When orthorhombic ordered Ge0.25Si0.75 (space group Imm2) is calculated with r2SCAN meta-GGA, the volume per atom is 20.7 Å³/atom.

We ran DFT (PBE) on rhombohedral Cs2Zn3ZrF12 (space group R-3m) (+1.2% biaxial strain in the (0001) plane) and found that its volume per atom is 18.2 Å³/atom.

We ran DFT (PBE) on Zr3N2 (space group R-3m) and found that its volume per atom is 14.6 Å³/atom.

We ran PBE+U on orthorhombic BaCrF5 (space group P212121) and found that its volume per atom is 15.2 Å³/atom.

We ran rVV10 on trigonal AlB2As3 (space group P3m1) (+0.8% biaxial strain in the (0001) plane) and found that its volume per atom is 18.1 Å³/atom.

We ran DFT-LDA on tetragonal ordered PbS0.5Se0.5 (space group P4/nmm) and found that its volume per atom is 25.8 Å³/atom.

We ran CHGNet 0.3.0 (machine-learned potential) on tetragonal HfSn3O8 (space group P-4m2) and found that its volume per atom is 11.7 Å³/atom.

We ran r2SCAN meta-GGA on TaNb2N3 (space group P21/m) (-1% uniaxial strain along [001]) and found that its volume per atom is 10.7 Å³/atom.